Simulation summary

ScCoSi2 (Cmcm) | r2SCAN meta-GGA | net magnetization 0.0 μB/atom